Computed values

When Cr replacing Al in w-AlN (charge +1, spin 1, about C3v symmetry, nucleus: Al with 4 N at 1.88 to 1.93 Å, 3.13 Å from the atom with the most spin, mean of 6 alike) is calculated with hybrid DFT (HSE06), the ²⁷Al nuclear quadrupole coupling constant (NQCC) is 4.12 MHz, the nuclear quadrupole coupling asymmetry η is 0.58, the Voronoi spin population of the atom is 0.005 electrons, the s-orbital spin population in the atom's PAW sphere is 0.002 electrons and the p-orbital spin population in the atom's PAW sphere is 0.003 electrons.